{"formula": "monoclinic zirconia", "case": "Cl dopant on an O site adjacent to an O vacancy defect (ClO–VO), charge +2, spin 1/2, on the O site with 3 Zr at a mean 2.09 Å and the O site with 3 Zr at a mean 2.09 Å, about C1 symmetry, nucleus: Zr with 5 O at 2.02 to 2.14 Å and 1 Cl at 2.43 Å, 3.61 Å from the atom with the most spin", "xc": "HSE06", "remark": "not checked against measurements; the sign means little, as η is near 1", "⁹¹Zr nuclear quadrupole coupling constant (NQCC) [MHz]": 52.2, "nuclear quadrupole coupling asymmetry η": 0.93}